Task: estimate the r²SCAN result for a pair made of the hydrogen interstitial and a fluorine substitutional on oxygen in ordered Hf₀.₅Zr₀.₅O₂ in #7 (O position, neighbour shell 1 Hf + 2 Zr averaging 2.11 Å, spin moment 1 μB at q = +1, 0 μB at q = 0, metastable at q = +1) (remark: one charge is never the lowest (negative U); this method missed its lab check).
Answer: transition level above valence band (+1/0) 1.20 eV and transition level below conduction band (+1/0) 3.26 eV

Task: estimate the HSE06 result for a hafnium substitutional on gallium in zinc-blende GaP (most stable geometry for each charge state) (remark: not checked against measurements).
Answer: transition level above valence band (+1/0) 1.55 eV, pressure coefficient of the transition level's height above the valence band (+1/0) -8 meV/GPa and pressure coefficient of the transition level's depth below the conduction band (+1/0) -12 meV/GPa

Q: What does r2SCAN with HSE06 band edges give for an iridium substitutional on zinc in wurtzite ZnO in #186 (remark: spin-orbit coupling matters here, and is left out; less sure for a partly filled d or f shell; the host's gap may be too narrow)?
A: The transition level above valence band (+2/+1) is 1.57 eV, the transition level below conduction band (+2/+1) is 0.98 eV and the transition level below conduction band (+1/0) is 0.38 eV.

Q: What does HISS give for a pair made of a silicon substitutional on gallium and a nitrogen substitutional on oxygen in InGaZnO₄ in #10 (no cation disorder, O site with first shell of 2 Ga + 2 Zn at mean distance 2.03 Å, net spin moment 1 μB in charge state +1 and 0 μB in charge state 0) (remark: this method missed its lab check)?
A: The transition level above valence band (+1/0) is 2.16 eV and the transition level below conduction band (+1/0) is 1.89 eV.

Task: estimate the HSE06 result for a chromium substitutional on aluminum in YAG (Y₃Al₅O₁₂) in #230 (substitutional site 16a, coordination number 6 with O ligands, mean bond length at the site 1.92 Å) (remark: less sure for a partly filled d or f shell; the host's gap may be too narrow; this method missed its lab check).
Answer: transition level above valence band (+1/0) 1.61 eV and transition level below conduction band (+1/0) 4.68 eV

Task: estimate the HSE06 result for a rhenium substitutional on aluminum in ordered Ga₀.₁₂₅Al₀.₈₇₅N in #8 (alloy with ordered site occupancy, 4b crystallographic site with 4 adjacent nitrogen atoms, 1.89 Å away on average) (remark: spin-orbit coupling matters here, and is left out; less sure for a partly filled d or f shell; the host's gap may be too narrow).
Answer: transition level above valence band (+3/+2) 0.61 eV, transition level below conduction band (+3/+2) 4.61 eV, transition level above valence band (+2/+1) 2.27 eV, transition level below conduction band (+2/+1) 2.96 eV, transition level above valence band (+1/0) 3.17 eV and transition level below conduction band (+1/0) 2.06 eV

Task: estimate the DD-r2SCAN result for a pair made of the hydrogen interstitial and substitutional palladium in Si-I (most stable geometry for each charge state).
Answer: transition level above valence band (+1/0) 0.42 eV, pressure coefficient of the transition level's height above the valence band (+1/0) 0 meV/GPa and pressure coefficient of the transition level's depth below the conduction band (+1/0) -17 meV/GPa

Task: estimate the HSE06 result for a silicon substitutional on selenium in ordered GeSe₀.₇₅S₀.₂₅ in #2 (ordered compound, not a random alloy, Wyckoff site 2i, 3 × Ge at d_avg = 2.57 Å).
Answer: transition level above valence band (+2/0) 0.32 eV and transition level below conduction band (+2/0) 1.14 eV

Task: estimate the DD-RSH-CAM result for a silicon substitutional on cadmium in zinc-blende CdTe (remark: spin-orbit coupling matters here, and is left out; a charge may not be stable).
Answer: transition level above valence band (+2/+1) 1.19 eV, transition level below conduction band (+2/+1) 0.78 eV, transition level above valence band (+1/0) 1.33 eV and transition level below conduction band (+1/0) 0.64 eV

Task: estimate the DD-r2SCAN result for Ti on Si's site next to interstitial O in 4H-SiC in P63mc (in its lowest form at each charge) (remark: not checked against measurements).
Answer: transition level above valence band (0/-2) 2.66 eV, pressure coefficient of the transition level's height above the valence band (0/-2) 0 meV/GPa and pressure coefficient of the transition level's depth below the conduction band (0/-2) 3 meV/GPa

Q: What does HSE06 give for a pair made of a nitrogen substitutional on oxygen and a fluorine substitutional on oxygen in rhombohedral LaAlO₃ in #167 (most stable geometry for each charge state) (remark: its two charges lie on unlike sites or axes; not checked against measurements)?
A: The transition level above valence band (+1/0) is 1.88 eV.

Task: estimate the DD-r2SCAN result for a pair made of a zirconium substitutional on aluminum and a scandium substitutional on aluminum in wurtzite AlN (most stable geometry for each charge state) (remark: its two charges lie on unlike sites or axes; not checked against measurements).
Answer: transition level above valence band (+1/0) 4.85 eV, pressure coefficient of the transition level's height above the valence band (+1/0) 12 meV/GPa and pressure coefficient of the transition level's depth below the conduction band (+1/0) 31 meV/GPa

Q: What does DD-r2SCAN give for interstitial H next to interstitial O in bixbyite In2O3 in Ia-3 (net spin 0 μB at charge +1 and 1 μB at charge 0, in a metastable form at charge +1) (remark: one charge is never the lowest (negative U))?
A: The transition level above valence band (+1/0) is 2.03 eV and the transition level below conduction band (+1/0) is 1.49 eV.

Q: What does G₀W₀@r2SCAN + r2SCAN relaxation energies give for a lead substitutional on magnesium in rutile MgF₂ (remark: spin-orbit coupling matters here, and is left out; the host's gap may be too narrow; not converged with the cell's size; not checked against measurements)?
A: The transition level above valence band (+1/0) is 4.17 eV and the transition level above valence band (0/-1) is 11.37 eV.

Q: What does DD-RSH-CAM give for a carbon substitutional on oxygen in ordered Mg₀.₅Zn₀.₅O in #26 (ordered alloy, substitution at a 2a site surrounded by 2 magnesium and 2 zinc atoms, on average 1.98 Å away) (remark: the host's gap may be too wide)?
A: The transition level above valence band (+2/0) is 3.59 eV, the transition level below conduction band (+2/0) is 2.15 eV, the transition level above valence band (0/-1) is 4.67 eV and the transition level below conduction band (0/-1) is 1.06 eV.

Q: What does r²SCAN give for a pair made of a phosphorus substitutional on silicon and a phosphorus substitutional on silicon in α-quartz SiO₂ in #154 (net spin moment: 1 μB for charge +1, 0 μB for charge 0) (remark: one charge is never the lowest (negative U); this method missed its lab check)?
A: The transition level above valence band (+1/0) is 2.87 eV and the transition level below conduction band (+1/0) is 3.74 eV.

Task: estimate the rev-vdW-DF2 result for substitutional titanium on the molybdenum sublattice of a suspended 2H-MoS₂ monolayer at 2% compressive biaxial strain (remark: such values missed their lab check).
Answer: transition level above valence band (-1/-2) 1.55 eV, transition level below conduction band (-1/-2) 0.26 eV and transition level relative to the vacuum level (-1/-2) -4.51 eV

Q: What does r2SCAN with HSE06 band edges give for a nitrogen substitutional on sulfur in ordered ZnSe₀.₂₅S₀.₇₅ in #215 (alloy with ordered site occupancies) (remark: not converged with the cell's size; may be too deep; the host's gap may be too narrow; this method missed its lab check)?
A: The transition level above valence band (0/-1) is 0.29 eV and the transition level below conduction band (0/-1) is 2.74 eV.

Task: estimate the G₀W₀@r2SCAN + r2SCAN relaxation energies result for interstitial H in MgZn3Se4 in P-43m (an ordered alloy) (remark: a lower state may be missing; the host's gap may be too narrow; not converged with the cell's size; not checked against measurements).
Answer: transition level above valence band (+1/-1) 1.99 eV

Task: estimate the r²SCAN result for a copper substitutional on hafnium in zircon-type HfSiO₄ (net spin moment: 2 μB for charge -1, 1 μB for charge -2) (remark: this method missed its lab check).
Answer: transition level above valence band (-1/-2) 1.39 eV and transition level below conduction band (-1/-2) 4.60 eV

Task: estimate the DD-r2SCAN result for a pair made of an yttrium substitutional on zirconium and a tantalum substitutional on zirconium in monoclinic ZrO₂ in #14 (most stable geometry for each charge state) (remark: its two charges lie on unlike sites or axes; not checked against measurements).
Answer: transition level above valence band (0/-1) 5.16 eV, pressure coefficient of the transition level's height above the valence band (0/-1) 17 meV/GPa and pressure coefficient of the transition level's depth below the conduction band (0/-1) -16 meV/GPa

Task: estimate the DD-r2SCAN result for a nitrogen substitutional on oxygen in polar orthorhombic HfO₂ in #29 (on O bonded to 3 Hf at 2.10 Å on average, magnetization 1 μB per cell at charge 0 and 0 μB per cell at charge -1, not the lowest-energy form at charge -1).
Answer: transition level above valence band (0/-1) 2.83 eV and transition level below conduction band (0/-1) 4.04 eV

Q: What does HSE06 give for F on O's site in cubic La2O3 in Ia-3 (remark: r2SCAN misplaces the host's 4f levels; a less sure level; may be too shallow; the host's gap may be too narrow; this method missed its lab check)?
A: The transition level above valence band (+1/0) is 4.42 eV and the transition level below conduction band (+1/0) is 0.53 eV.

Q: What does G₀W₀@r2SCAN + r2SCAN+rVV10 relaxation energies give for interstitial Ti in MgZnSe2 in P-4m2 (an ordered alloy) (remark: a lower state may be missing; less sure for a partly filled d or f shell; a charge may not be stable; an unsure finite-size correction; the host's gap may be too narrow; not converged with the cell's size; not checked against measurements)?
A: The transition level above valence band (+4/+3) is 0.56 eV.